crystal	system	functional	remark	result
amorphous phase of In-Ga-Zn-O with 3:2:1 cation stoichiometry	Ga atom (bonded to 5 O; 2.93 Å from the defect) at interstitial H (charge +1; as a hydroxyl; nearest metals Ga at 2.5 Å, In at 2.6 Å, Ga at 2.6 Å, In at 2.7 Å and In at 2.8 Å)	r2SCAN	such values missed their lab check; a learned potential made the glass	quadrupole coupling C_Q of ⁷¹Ga 19.0 MHz; field-gradient asymmetry η 0.54
non-crystalline Ga-Zn oxide of metal composition Ga:Zn = 5:1	Ga atom (bonded to 5 O; 3.67 Å from the defect) at interstitial H (charge -1; as H on metal; nearest metals Ga at 1.6 Å, Ga at 2.1 Å, Ga at 2.5 Å, Ga at 3.0 Å and Ga at 3.7 Å)	LAK on r2SCAN geometries	such values missed their lab check; a learned potential made the glass; usually not the lowest form at this charge; includes a lasting rearrangement of the glass	quadrupole coupling C_Q of ⁷¹Ga -27.5 MHz